Q: What does SevenNet-l3i5 (machine-learned potential) give for cubic LiCo$_{3}$C (Pm$\bar{3}$m)?
A: The modulus of rigidity (Hill average) is 62.48 GPa, the E$_{VRH}$ is 166.7 GPa, the elastic tensor component C$_{11}$ is 334.4 GPa, the elastic tensor component C$_{12}$ is 83.59 GPa, the elastic tensor component C$_{44}$ is 37.60 GPa and the isotropic Poisson ratio (VRH) is 0.334.

Task: estimate the r²SCAN result for monoclinic LuTaSe$_{4}$ (P2/c) (external pressure of 2 GPa).
Answer: atomic volume 23.9 A^3/atom

Task: estimate the r²SCAN+rVV10 result for hexagonal Hf$_{3}$Zr$_{3}$PtSb$_{2}$ (P$\bar{6}$2m).
Answer: D(E) averaged from about 0.2 eV below to about 0.2 eV above E$_{F}$ 0.551 states/eV per atom

Q: What does HSE06 give for tetragonal UCo$_{5}$Si$_{3}$ (P4/mmm) (+2.25% biaxial strain parallel to (001))?
A: The D(E) averaged from about 0.2 eV below to about 0.2 eV above E$_{F}$ is 0.356 states/eV per atom, the spin polarisation near the Fermi level is -0.73 % and the maximum spin magnetic moment on a single atom is 2.086 μB.

Task: estimate the HSE06 result for tetragonal SnSe$_{3}$ (P4/nmm).
Answer: calculated band gap 0.00 eV

Q: What does GGA-PBEsol give for tetragonal Sn$_{2}$Hg$_{2}$SeTe$_{3}$ (I4/mmm)?
A: The D(E) averaged from about 0.2 eV below to about 0.2 eV above E$_{F}$ is 0.346 states/eV per atom.

Task: estimate the AM05 result for cubic Co$_{2}$O$_{3}$ (Ia$\bar{3}$) (remark: doubtful: it includes the strain energy of another functional's geometry).
Answer: enthalpy of formation -0.98 eV atom⁻¹

Task: estimate the r²SCAN result for tetragonal AgGa$_{2}$PSe$_{2}$ (I$\bar{4}$m2) (+0.5% biaxial strain parallel to (001)).
Answer: atomic volume 23.4 A^3/atom

Q: What does r²SCAN give for Al7NP6 (R3m)?
A: The atomic volume is 19.0 A^3/atom.

Q: What does HSE06 give for tetragonal Ca$_{3}$PClBr$_{2}$ (P4/mmm)?
A: The electron effective mass is 0.41 m₀.

Q: What does LDA give for Ga4AlAs5 (I-4) (+1% biaxial strain in the (001) plane)?
A: The harmonic mean of the directional hole effective masses is 0.102 m₀, the strain energy is 1.596 meV per atom and the mean in-plane stress (negative in compression) is 1.148 GPa.

Task: estimate the r²SCAN result for Fe2Co4AlZn (P4/nmm).
Answer: net magnetization 1.30 μB/atom

Q: What does HSE06 give for rhombohedral KAcCl$_{4}$ (R$\bar{3}$m)?
A: The configurational energy (P4/mmm ordering taken as zero) is 19.30 meV per atom.

Q: What does HSE06+D3 give for triclinic C$_{20}$H$_{17}$N$_{3}$O$_{3}$ (P1) (remark: doubtful)?
A: The electron effective mass is 4.19 m₀.

Q: What does rev-vdW-DF2 give for monoclinic LiBiO$_{2}$ (P2$_{1}$/m)?
A: The modulus of rigidity (Hill average) is 27.40 GPa, the E$_{VRH}$ is 68.69 GPa, the isotropic Poisson ratio (VRH) is 0.253, the v$_{L}$ (polycrystal) is 3.442 km s⁻¹ and the polycrystalline transverse sound velocity is 1.979 km s⁻¹.

Task: estimate the r²SCAN result for trigonal Sr$_{5}$PbS$_{6}$ (P$\bar{3}$1m).
Answer: electron effective mass 1.01 m₀